According to RPBE//rev-vdW-DF2, CH₃CH₂I* → CH₃CHI* + H* on Ru(0001) precovered with 11.8 F/nm² (1.02 nm² cell) (remark: the barrier may be far too high, as the path may not begin at the reactant's lowest pose) has an activation barrier from the adsorbed reactant of 2.59 eV, a reverse activation barrier from the separately adsorbed products of 0.38 eV and an energy of the transition state relative to the gas-phase reactant of 2.34 eV.
According to r2SCAN+rVV10//rev-vdW-DF2, CH₂CCH* → CHCCH* + H* on Rh(100) (remark: the same calculation in rev-vdW-DF2 missed its lab check) has an activation barrier from the adsorbed reactant of 0.79 eV.